Computed values

r2SCAN+rVV10 gives adsorbed SiH₄ on alpha-quartz SiO₂(0001), 9.7 geminal SiOH/nm² (coverage 0.70 per nm², intact) a shortest nonbonded distance from Si of the adsorbed species to O of the substrate surface of 3.39 Å and a largest Δd(Si-H) on adsorption of 0.002 Å.